Simulation summary

r²SCAN+rVV10 run on orthorhombic ClHSi (#62) finished: density = 1.66 g/cm³, cohesive energy = 3.37 eV/atom